Simulation summary

compound & space group & method & remark & maximum zone-center phonon frequency (no LO-TO splitting) [cm⁻¹] \\
\hline
KNa₃Al₄Si₄O₁₆ & P6₃ & r2SCAN & has imaginary modes; without LO-TO splitting & 1120 \\
Ba2TiGe2O8 & P4bm & r2SCAN & without LO-TO splitting & 900 \\
lithium bitartrate (C₄H₅LiO₆) & P2₁ & r²SCAN+rVV10 & without LO-TO splitting & 3455 \\
FeCo₆Al₅ & Cmmm & r2SCAN & without LO-TO splitting & 418 \\
CaAgCrF6 & P-31c & r²SCAN+U & has imaginary modes; without LO-TO splitting & 572 \\
V₉S₈ & P1 & r²SCAN+U & without LO-TO splitting & 385 \\
Ba₂CdB₆O₁₂ & R3̄ & r2SCAN & without LO-TO splitting & 1535 \\
MgBeSn₂As₄ & I4̄ & r²SCAN+rVV10 & without LO-TO splitting & 488 \\
NaErO₂ & R3̄m & r2SCAN & without LO-TO splitting & 502 \\
LiCaAlN₂ & P2₁/c & r2SCAN & without LO-TO splitting & 706 \\
NaPF₆·H₂O & Pnna & r2SCAN & has imaginary modes; without LO-TO splitting & 3795 \\
Ni3Sb4O6F6 & I-43m & r²SCAN+U & has imaginary modes; without LO-TO splitting & 722 \\
Fr₃Mn₂I₈ & R3̄m & r²SCAN+U+rVV10 & has imaginary modes; without LO-TO splitting & 222 \\
dimolybdenum nitride (Mo₂N) & P6₃/mmc & r2SCAN & without LO-TO splitting & 564 \\
A15 Ta₃Sn & - & r2SCAN & without LO-TO splitting & 199 \\
SrZnTeO₅ & C2/c & r2SCAN & without LO-TO splitting & 792 \\